Task: estimate the r²SCAN+rVV10 result for the band of the antisymmetric Al-F stretch of F bonded to two Al (mixed with the motion of the slab's own bonds; one mode per cell) on amorphous Al2O3 with 7.2 F per nm² (1.1 nm² cell) (remark: one small patch, and a learned potential made the glass; less sure, as it couples to atoms that were held).
Answer: contribution of the assigned motion to the band 66 %

Task: estimate the transition-state theory on rev-vdW-DF2//r²SCAN+rVV10 result for dimethylbis(methylcyclopentadienyl)hafnium adsorbed on silicon (100) surface, 2×1 dimer reconstruction, with one hydrogen atom on each dimer atom (surface cell area 1.18 nm², p = 10 Pa) (remark: not checked against measurements; crowded by its periodic images).
Answer: base-10 logarithm of the equilibrium fractional coverage of the intact adsorbate at 250 °C, without reactions -9.0

Task: estimate the HSE06 hybrid DFT result for near-interface oxygen vacancy in a-ZrO2/a-Al2O3 (site in the amorphous Al2O3 film, 3.0 Å off interface 1, CN = 3 (Al)) (remark: one site in one model; a metastable level; this method missed its lab check).
Answer: (+1/0) charge transition level above the VBM of amorphous ZrO2 3.88 eV, thermodynamic transition level (+1/0), energy below the conduction band minimum of amorphous ZrO2 1.18 eV, (+1/0) charge transition level above the VBM of amorphous Al2O3 3.83 eV and thermodynamic transition level (+1/0), energy below the conduction band minimum of amorphous Al2O3 1.61 eV

Q: What does RPBE on rescaled r²SCAN geometries give for a freestanding (100) thin film (t = 1.04 nm) of cubic rhodium aluminide (RhAl) (Pm-3m, No. 221) (7 atomic planes, top and bottom surfaces terminated by aluminum) (remark: not checked against measurements; the relaxation wasn't fully converged)?
A: The per-atom excess energy E_exc vs. bulk (0 K, extra atoms vs. Al metal) is 0.242 eV per atom and the surface energy per nominal area at 0 K (excess atoms referenced to Al metal) is 1.49 J/m^2.

Task: estimate the PBEsol + defect scattering theory result for a substitutional palladium impurity at the aluminum site in cubic nickel monoaluminide (NiAl) (Pm-3m, No. 221) (remark: not checked against measurements).
Answer: dρ_0/dc (c → 0) 4.49 μΩ cm per at.%

Task: estimate the DD-r²SCAN result for a substitutional germanium impurity at the nitrogen site in gallium(III) nitride (GaN) (most stable configuration of each charge state) (remark: not checked against measurements).
Answer: relaxation volume for q = +1, E_F at the VBM 17.6 Å3, relaxation volume of the defect with charge +1, electron chemical potential at the CBM 23.6 Å3, sensitivity of the defect formation energy to biaxial tensile strain in the (001) plane, charge state +1, electron chemical potential at the VBM -276 meV/% and linear coefficient of E_f(ε) for uniaxial stress in the [100] direction, ε > 0 in tension, charge state +1, ε_F at the VBM -93 meV/%

Task: estimate the r²SCAN+rVV10 with PBEsol's Born charges and ε∞ result for rutile TiO2 with 2 La_Ti and 1 V_O per 8-f.u. cell (most stable configuration found, (110)-oriented film coherently strained on SnO2, P1 symmetry, axes of the ideal rutile cell with a ≤ b, monodomain, 0 K, fixed strain) (remark: this method missed its lab check; the rutile cell is probably only metastable; the rutile cell is partly reconstructed; functionals disagree on how polar it is; for one orientation of the dopants; undoped rutile TiO2 comes out much too soft).
Answer: mean static relative permittivity 25.2, through-thickness static relative permittivity 15.9, total (electronic + ionic) dielectric constant along a 19.3, static permittivity ε_b 19.4 and c-axis static κ 36.8

Task: estimate the rev-vdW-DF2 result for the dissociation of adsorbed CH3CH(CH3)OH into adsorbed CH3C(CH3)OH and H on CO-precovered Rh(111) (9.9 CO per nm²) (periodic surface cell of 1.01 square nanometres) (remark: the barrier may be too low, as DFT didn't follow the whole path).
Answer: C-H bond length in the transition state (breaking bond) 1.62 Å, TS imaginary mode frequency with a frozen slab (absolute value) 496 1/cm, q_ads(TS), net Bader charge 0.50 e and ZPE difference between transition state and initial state -0.17 eV

Task: estimate the scalar-relativistic r²SCAN result for the titanium–yttrium neutral-atom pair in isolation (lowest-energy electronic solution found).
Answer: HOMO level at 0.25 Å separation -3.41 eV, HOMO level at 0.3 Å separation -4.36 eV, HOMO level at 0.35 Å separation -4.67 eV, HOMO level at 0.4 Å separation -4.51 eV, HOMO level at 0.45 Å separation -4.24 eV and HOMO level at 0.5 Å separation -3.71 eV

Task: estimate the HSE06 hybrid DFT result for a substitutional germanium impurity at the titanium site in anatase titania (charge +1, spin 1/2, about Cs symmetry, nucleus: O with 3 Ti at 1.92 to 2.00 Å, 2.72 Å from the atom with the most spin, mean of 2 alike).
Answer: l = 1 component of the spin population in the atom's PAW sphere 0.034 electrons

Q: What does CCSD(T)//ωB97X-D3(BJ) give for the gas-phase dissociation Ge(OH)2 → Ge(OH) + OH (remark: not checked against measurements)?
A: The 0 K bond dissociation energy is 4.57 eV.

Task: estimate the r2SCAN meta-GGA result for an O atom (bonded to 3 In and 1 Zn; 1.85 Å from the defect) at interstitial H (charge +1; as a hydroxyl; nearest metals In at 2.4 Å, Zn at 2.5 Å, In at 2.6 Å, Zn at 2.9 Å and In at 3.2 Å) in a-InZnO (In:Zn = 5:1) (remark: not checked against measurements; a learned potential made the glass; without the cell's charged background, about 0.2 eV higher per unit of positive charge; with the core hole its sign may differ).
Answer: O 1s XPS binding energy shift (initial-state approximation) referenced to the mean of all O sites in the defect-free film -0.10 eV and initial-state O 1s core-level binding energy shift relative to the same atom in the defect-free structure 0.04 eV